First-principles data

Calculations on ordered Sc0.125In0.875N [C2/m] (-2% strain applied along the [001] axis) with GFN1-xTB (tight binding) yield an energy difference ΔE with respect to the unstrained lattice of 3.310 meV per atom and a uniaxial tensile stress (negative in compression) of -4.856 GPa.

With PET-OMat-S (machine-learned potential), we obtain for CoCu4O5 [P3m1] an average volume per atom of 11.7 Å³ per atom.

With PET-OMat-S (machine-learned potential), we obtain for B2 cobalt aluminide (-2% biaxial strain parallel to (001)) (remark: without LO-TO splitting) a highest Γ-point phonon frequency of 338 cm⁻¹.

With LDA, we obtain for ZrTi2N3 [C2/c] an E_f of -2.21 eV/atom.

Calculations on Zr2BiNaO6 [P4mm] with HSE06 yield a calculated smallest valence-to-conduction band gap at the same k-point of 4.211 eV.

With PET-OMat-S (machine-learned potential), we obtain for L12 Pd3Fe [Pm-3m] (-2.4% biaxial strain in the (001) plane) an energy difference ΔE with respect to the unstrained lattice of 9.783 meV per atom and an average in-plane stress (tensile positive) of -4.661 GPa.

With MACE-MPA-0 (machine-learned potential), we obtain for ordered TiSi0.625Ge0.375 [Cm] (under 4 GPa pressure) an average volume per atom of 14.9 Å³ per atom.

Calculations on In2AuCu2 [P3m1] (-2% biaxial strain parallel to (10-10)) with LDA yield a density of states within about 0.2 eV of the Fermi energy of 0.253 states/eV per atom.

With r2SCAN, we obtain for MoNbSe2Te2 [P-6m2] a calculated energy band gap of 0.00 eV.

With LDA, we obtain for HfSn2GeSi2N8 [Pm] (-1.6% biaxial strain parallel to (001)) an electron band mass of 0.33 mₑ.

Measurements on Sn (I41/amd) find a Young's modulus of 44.3 GPa (298 K, commercially pure). Measurements on Sn (tetragonal, I41/amd) find a Poisson's ratio of 0.33 (298 K). Measurements on Sn (β (tetragonal), I41/amd) find a shear modulus of 20.6 GPa. With r2SCAN, we obtain for bct tin [I4/mmm] (input symmetry Immm) a density of states within about 0.2 eV of the Fermi energy of 0.504 states/eV per atom, a mean Fermi velocity ⟨v_F⟩ of 16.01 10⁵ m/s, an isotropic shear modulus μ (Hill approximation) of 11.57 GPa, a polycrystalline Young's modulus (Hill) of 32.25 GPa, an energy referenced to the white-tin (A5) structure of 101.4 meV per atom and a ν_H of 0.394.

Calculations on Na4PNBr2 [P3m1] with PBE yield a mass density of 2.620 g/cm^3, a mean NN distance of 2.576 Å, a unit-cell parameter a of 4.174 Å, a lattice constant c of 12.46 Å and an average Br-site bond length (6 nearest neighbors) of 3.025 Å.

With SCAN, we obtain for NiTiSi4 [P2/c] a density of states within about 0.4 eV of the Fermi energy of 0.317 states/eV per atom.

With SevenNet-0 (machine-learned potential), we obtain for FeNa2O3 [Cmc21] an average volume per atom of 14.7 Å³ per atom.

With r2SCAN, we obtain for HgSn3Se4 [R-3m] a mass density of 6.887 g/cm^3, a mean NN distance of 2.962 Å, a unit-cell parameter a of 4.230 Å, a lattice constant c of 40.74 Å and an average Sn-site bond length (6 nearest neighbors) of 2.988 Å.

Calculations on ordered InTe0.375Se0.375S0.25 [P3m1] with PBE+D3(BJ) yield a unit-cell parameter a of 4.109 Å, a lattice constant c of 33.72 Å, a mass density of 5.396 g/cm^3, a mean NN distance of 2.704 Å, a d_min(S–first shell) of 2.592 Å and a longest S–neighbour distance in the first coordination sphere of 2.594 Å.